At the PBEsol level, MoCaPb₂O₆ [C2/m] shows a reciprocal of the direction-averaged inverse hole effective mass of 0.713 mₑ, a G_VRH of 37.23 GPa, an aggregate Young's modulus Y (VRH) of 100.1 GPa, a VRH Poisson's ratio of 0.344 and a longitudinal acoustic velocity (polycrystalline average) of 4.511 km/s.